compound & symmetry & system & theory & result \\
\hline
rock-salt ZrN & Fm-3m & (001) surface, 13.8 Å film & LDA & near-Fermi-level density of states (DOS, window half-width ≈ 0.2 eV) 0.296 states/eV per atom \\
VC & P-6m2 & (11-20) surface, 9.8 Å film & PBEsol & near-Fermi-level density of states (DOS, window half-width ≈ 0.2 eV) 0.678 states/eV per atom; electron spin polarization in an energy window around E$_F$ -3.16 %; highest spin magnetic moment among all atomic sites 0.418 Bohr magnetons \\
FeCo & - & (110) film, about 8 Å thick, with Mo for the outermost Co & PBEsol & near-Fermi-level density of states (DOS, window half-width ≈ 0.2 eV) 1.206 states/eV per atom; electron spin polarization in an energy window around E$_F$ -28.98 %; highest spin magnetic moment among all atomic sites 2.486 Bohr magnetons \\
MoGe$_2$ (molybdenum digermanide) & - & (001)-oriented film, roughly 8 angstroms thick & r2SCAN & near-Fermi-level density of states (DOS, window half-width ≈ 0.2 eV) 0.567 states/eV per atom \\
Al (aluminum) & - & (111) facet, 9.3 Å thick film & r2SCAN & near-Fermi-level density of states (DOS, window half-width ≈ 0.2 eV) 0.456 states/eV per atom \\
fcc indium (001) surface & - & 9.2 Å thick film & LDA & near-Fermi-level density of states (DOS, window half-width ≈ 0.2 eV) 0.420 states/eV per atom \\
monoclinic TiZrSe$_2$Te$_2$ & Pm, no. 6 & - & PBE+D3(BJ) & near-Fermi-level density of states (DOS, window half-width ≈ 0.2 eV) 0.316 states/eV per atom \\
orthorhombic ordered W$_{0.5}$Mo$_{0.5}$O$_2$ (100) surface & Cmmm, no. 65 & 7.0 Å thick film & PW91 & near-Fermi-level density of states (DOS, window half-width ≈ 0.2 eV) 0.477 states/eV per atom \\